Calculated properties

GaBSb2 (P3m1), (11-20) surface, 6.0 Å film | PBEsol | mean distance to the nearest neighbour 2.232 Å | distance between the film's outermost nuclei 4.629 Å | shortest distance between two atoms 1.689 Å